Within DFT-PBEsol, a neutral Nb vacancy (next to 12 Mn and 4 Nb) in Nb3Mn8Si in P3m1 (36-atom cell, from the pure elements) is found to have a formation energy of 3.6 eV.
The Ag<sub>Au</sub> defect in RbKAu<sub>2</sub>S<sub>2</sub> in Amm2 (6.25% Ag) was studied in DFT-PBEsol, where its theoretical widest gap near the Fermi level equals 1.833 eV and its theoretical gap between filled and empty levels equals 1.833 eV.
Within DFT-PBEsol, a neutral F vacancy (site 8 of 10) in CrZnSF5 in P1 (32-atom cell) (remark: doubtful: the moment doesn't fit the electron count, so bands are partly filled on this k-mesh) is found to have a net spin moment of the cell of 12.34 μB and a largest spin moment on one atom of 2.454 μB.
An atomically thin sheet of MnPt<sub>3</sub>O<sub>8</sub> in R-3m (2 layers) was studied in DFT (LDA) (remark: not the ground state), where its ionization energy equals 7.1 eV.
ordered InTe<sub>0.5</sub>S<sub>0.5</sub> in Pmn2<sub>1</sub> was studied in DFT-HSE06 (remark: doubtful: it includes the strain energy of another functional's geometry), where its formation energy equals -0.5 eV/atom.
Within PET-OMat-S (machine-learned potential), Sc<sub>3</sub>Rh<sub>2</sub>(0001) in P-3m1 (16.6 Å film) is found to have a surface energy of 0.9 J/m2.
Within DFT-HSE06, the Cr<sub>Ti</sub> defect in β-Al<sub>2</sub>TiO<sub>5</sub> in Cmcm (1 in 6) is found to have a substitution energy of 4.1 eV.
Within r2SCAN+rVV10, NiCuAl<sub>2</sub>(110) in Fm-3m (4.1 Å film) (remark: doubtful) is found to have a work function of 4.8 eV.
Rb<sub>2</sub>AuCuTe<sub>2</sub> in C2/m was studied in DFT (LDA), where its hole mass (harmonic mean over directions) equals 0.534 m_e.
F substituting for C in Mo2GaC MAX phase in P63/mmc (1 in 8) was studied in BEEF-vdW (remark: doubtful: it includes the strain energy of another functional's geometry), where its substitution energy equals 0.6 eV.
Within DFT-r2SCAN, Mg<sub>6</sub>Sb<sub>2</sub>N in Fm-3m is found to have a density of states within about 0.4 eV of the Fermi level of 0.420 states/eV per atom.
Within SG4, TaW<sub>4</sub>Mo<sub>5</sub> in P4/mmm (remark: doubtful: it includes the strain energy of another functional's geometry) is found to have a formation energy of -0.1 eV/atom.
Within DFT-HSE06, the neutral N<sub>C</sub> defect in Ti<sub>5</sub>NbCN<sub>5</sub> in P3m1 (48-atom cell, from the pure elements) (remark: doubtful: it includes the strain energy of another functional's geometry) is found to have a formation energy of -1.6 eV.
Within r2SCAN0, the neutral Se<sub>S</sub> defect in ordered GaSe<sub>0.75</sub>S<sub>0.25</sub> in C2/m (32-atom cell) is found to have a theoretical widest gap near the Fermi level of 2.865 eV and a theoretical gap between filled and empty levels of 2.865 eV.
Within BLYP, the Sn<sub>Mg</sub> defect in Mg<sub>2</sub>YPt<sub>9</sub> in P4/mmm (1 in 4) is found to have a density of states within about 0.4 eV of the Fermi level of 0.704 states/eV per atom.
ordered Sc<sub>0.75</sub>Ga<sub>0.25</sub>N in P-43m was studied in DFT-PBEsol, where its median energy of the optical transitions equals 5.532 eV and its energy of mixing from ScN and GaN in the F-43m structure equals 67.09 meV/atom.